Compound	Symmetry	System	Method	QTAIM charge of the O atom with the defect in the 0 charge state [e]
zinc-blende ZnS	F-43m	O on S's site	r²SCAN	-1.26